Computed values

Calculations on a Zn atom (neighbours O at 1.97, 1.97 and 2.03 Å; H at 1.61 Å; nearest metal Zn at 2.76 Å; 1.61 Å from the defect) at interstitial H (charge -1; as H on metal; nearest metals Zn at 1.6 Å, Zn at 1.7 Å, Ga at 3.3 Å, Zn at 3.4 Å and Zn at 3.5 Å) in amorphous Ga-Zn mixed oxide with a molar Ga-to-Zn ratio of 1:5 with LAK ΔSCF on r²SCAN geometries (remark: not checked against measurements; a learned potential made the glass; usually not the lowest form at this charge; includes a lasting rearrangement of the glass; without the cell's charged background, about 0.2 eV higher per unit of positive charge) yield a core-level Zn 2p binding-energy shift (relative to its element's mean in the defect-free film) of 0.04 eV.
Calculations on a Zn atom (neighbours O at 1.87, 1.89 and 2.02 Å; nearest metal Zn at 2.65 Å; 2.58 Å from the defect) at interstitial H (charge +1; as a hydroxyl; nearest metals Zn at 2.2 Å, Ga at 2.3 Å, Zn at 2.4 Å, Zn at 2.6 Å and Ga at 2.6 Å) in amorphous Ga-Zn mixed oxide with a molar Ga-to-Zn ratio of 1:1 with LAK ΔSCF on r²SCAN geometries (remark: not checked against measurements; a learned potential made the glass; without the cell's charged background, about 0.2 eV higher per unit of positive charge) yield a core-level Zn 2p binding-energy shift (relative to its element's mean in the defect-free film) of 0.94 eV.
Calculations on a Zn atom (neighbours O at 1.88, 1.95, 2.01 and 2.01 Å; nearest metal Zn at 2.89 Å; 2.44 Å from the defect) at interstitial H (charge +1; as a hydroxyl; nearest metals Zn at 2.4 Å, Zn at 2.4 Å, Zn at 2.4 Å, Ga at 2.6 Å and Zn at 2.8 Å) in amorphous Ga-Zn mixed oxide with a molar Ga-to-Zn ratio of 1:2 with r²SCAN ΔSCF (remark: not checked against measurements; a learned potential made the glass; includes a lasting rearrangement of the glass; without the cell's charged background, about 0.2 eV higher per unit of positive charge) yield a core-level Zn 2p binding-energy shift (relative to its element's mean in the defect-free film) of -0.37 eV.
Calculations on a Zn atom (with a share of the trapped electrons; neighbours O at 2.01, 2.02 and 2.03 Å; nearest metal Zn at 2.56 Å; 1.86 Å from the defect) at an O vacancy with one H 3.7 Å away (charge -1; as H on metal; the missing O was bonded to 1 In and 2 Zn; the metals nearest to the vacant site are In at 1.7 Å, Zn at 1.8 Å, Zn at 1.9 Å, Zn at 2.5 Å and Zn at 3.2 Å) in low-density a-InGaZnO4 model with ρ = 5.24 g·cm⁻³ with HSE06 ΔSCF on r²SCAN geometries (remark: not checked against measurements; a learned potential made the glass; metals trap two of the electrons, and in HSE06 such forms are almost never as stable as charge +1; without the cell's charged background, about 0.2 eV higher per unit of positive charge) yield a core-level Zn 2p binding-energy shift (relative to its element's mean in the defect-free film) of 0.12 eV.
With r²SCAN ΔSCF, we obtain for a Zn atom (neighbours O at 1.91, 1.99 and 2.07 Å; H at 1.62 Å; nearest metal Zn at 2.74 Å; 1.62 Å from the defect) at interstitial H (charge -1; as H on metal; nearest metals Zn at 1.6 Å, Zn at 1.7 Å, Zn at 2.0 Å, Zn at 2.6 Å and Zn at 3.4 Å) in amorphous In-Zn oxide (In:Zn = 1:3) (remark: not checked against measurements; a learned potential made the glass; usually not the lowest form at this charge; without the cell's charged background, about 0.2 eV higher per unit of positive charge) a core-level Zn 2p binding-energy shift (relative to its element's mean in the defect-free film) of -0.08 eV.
With PBEsol ΔSCF on r²SCAN geometries, we obtain for Pb on Zn's site in zinc-blende ZnS in F-43m (charge 0, atom: Zn with 4 S at 2.33 to 2.34 Å, 5.4 Å from the defect) (remark: such values missed their lab check, which had only other elements) a core-level Zn 2p binding-energy shift (relative to the perfect crystal) of 0.02 eV.